## quartz (silicon(IV) oxide) (space group #154), complex of O-site N and Si-site B, charge +1, spin 1/2, about C1 symmetry, nucleus: O with 2 Si at 1.60 to 1.64 Å, 2.88 Å from the atom with the most spin
r²SCAN on HSE06 geometries results
remark: in a test radical the isotropic part was over 25% off the all-electron value
isotropic ¹⁷O hyperfine coupling a: -3.19 MHz
axial ¹⁷O hyperfine coupling b (A∥ = a + 2b): -1.59 MHz

## monoclinic zirconium oxide (space group #14), Zr-site Cu, charge +1, spin 1, about C1 symmetry, nucleus: O with 1 Cu at 1.80 Å and 2 Zr at 2.10 to 2.23 Å, 2.6 Å from the atom with the most spin
PBEsol on HSE06 geometries results
remark: a lower, rearranged state exists
isotropic ¹⁷O hyperfine coupling a: -1.34 MHz
axial ¹⁷O hyperfine coupling b (A∥ = a + 2b): -6.71 MHz
quadrupole coupling eQVzz/h of ¹⁷O: -6.61 MHz
net spin on the atom (in its Voronoi cell): 0.088 electrons

## anatase TiO2 (space group I41/amd), Fe on Ti's site, charge +2, spin 2, about Cs symmetry, nucleus: O with 1 Fe at 1.90 Å and 2 Ti at 2.16 to 2.33 Å, 1.9 Å from the atom with the most spin
HSE06 results
remark: a lower, rearranged state exists
isotropic ¹⁷O hyperfine coupling a: -17.2 MHz
axial ¹⁷O hyperfine coupling b (A∥ = a + 2b): -31.5 MHz
quadrupole coupling eQVzz/h of ¹⁷O: -12.3 MHz
field-gradient asymmetry η: 0.67
net spin on the atom (in its Voronoi cell): 0.877 electrons
net s spin on the atom (in its PAW sphere): 0.014 electrons

## wurtzite zinc monoxide (space group #186), Zn-site Ru, charge +1, spin 5/2, about C3v symmetry, nucleus: O with 4 Zn at 1.97 to 2.01 Å, 3.19 Å from the atom with the most spin
r²SCAN on HSE06 geometries results
remark: in a test radical the isotropic part was over 25% off the all-electron value
isotropic ¹⁷O hyperfine coupling a: -0.75 MHz
axial ¹⁷O hyperfine coupling b (A∥ = a + 2b): -0.40 MHz

## monoclinic hafnium dioxide (space group #14), Hf-site In, charge +1, spin 1, about C1 symmetry, nucleus: O with 2 Hf at 2.14 to 2.29 Å and 1 In at 2.21 Å, with the most spin
PBEsol on HSE06 geometries results
remark: a lower, rearranged state exists
isotropic ¹⁷O hyperfine coupling a: -10.1 MHz
axial ¹⁷O hyperfine coupling b (A∥ = a + 2b): -33.1 MHz
quadrupole coupling eQVzz/h of ¹⁷O: -6.23 MHz
net spin on the atom (in its Voronoi cell): 0.512 electrons

## α-aluminium oxide (space group #167), interstitial N atom, charge +2, spin 1/2, about C1 symmetry, nucleus: O with 1 N at 1.33 Å and 3 Al at 1.90 to 2.13 Å, 1.33 Å from the atom with the most spin
HSE06 results
remark: a lower, rearranged state exists
isotropic ¹⁷O hyperfine coupling a: -9.79 MHz
axial ¹⁷O hyperfine coupling b (A∥ = a + 2b): -20.8 MHz
quadrupole coupling eQVzz/h of ¹⁷O: -11.3 MHz
field-gradient asymmetry η: 0.45
net spin on the atom (in its Voronoi cell): 0.100 electrons
net s spin on the atom (in its PAW sphere): 0.001 electrons

## β-gallia, complex of O-site F and O-site C, charge 0, spin 1/2, on the O site with 3 Ga at a mean 1.91 Å and the O site with 3 Ga at a mean 1.87 Å, about C1 symmetry, nucleus: O with 3 Ga at 1.80 to 1.98 Å, 2.89 Å from the atom with the most spin
PBEsol on HSE06 geometries results
remark: this charge is never the stable one
isotropic ¹⁷O hyperfine coupling a: -19.5 MHz
axial ¹⁷O hyperfine coupling b (A∥ = a + 2b): -6.19 MHz
quadrupole coupling eQVzz/h of ¹⁷O: 6.57 MHz
net spin on the atom (in its Voronoi cell): 0.044 electrons

## cubic Y2O3 (space group Ia-3), N on O's site, charge +2, spin 1/2, about C1 symmetry, nucleus: O with 4 Y at 2.17 to 2.35 Å, 4.65 Å from the atom with the most spin
r²SCAN on HSE06 geometries results
remark: in a test radical the isotropic part was over 25% off the all-electron value
isotropic ¹⁷O hyperfine coupling a: -2.43 MHz
axial ¹⁷O hyperfine coupling b (A∥ = a + 2b): -1.48 MHz